First-principles data

Compound, Symmetry, Case, Method, Result
rhombohedral ordered AlP0.5As0.5, "R3m, #160", -, PBE, volume 22.2 Å³/atom
monoclinic Sn4S2SeTe, "Pm, #6", -1% biaxial strain in the (001) plane, LDA, "energy relative to the unstrained cell 1.452 meV/atom; mean in-plane stress, positive in tension -0.923 GPa"
triclinic HfGeZr2O8, "P1, #1", -0.75% uniaxial strain along [100], PBE, calculated band gap 4.05 eV
trigonal PtNi3Si2, "P-3m1, #164", -, SevenNet-0 (machine-learned potential), volume 11.9 Å³/atom
La3Co4Ga4, Immm, -, PBE, volume 19.2 Å³/atom
monoclinic MoSeS, "C2/m, #12", +2% biaxial strain in the (100) plane, PBE+D3(BJ), volume 19.2 Å³/atom
SbGaSe2Te, C2/m, +2% biaxial strain in the (100) plane, r²SCAN+D3(BJ), lattice constant a 18.92 Å; lattice constant b 4.001 Å; lattice constant c 7.071 Å; density 5.954 g/cm³; mean distance to the nearest neighbour 2.704 Å; shortest distance from Se to its first shell of neighbours 2.565 Å
tetragonal ScInAl2N4, "P-42m, #111", -, PBEsol, lowest optical phonon at the zone centre (negative if imaginary) 167.1 cm⁻¹; mean electronic relative permittivity 6.010; long-wavelength refractive index (mean over directions) 2.452; birefringence (extraordinary less ordinary index) 0.061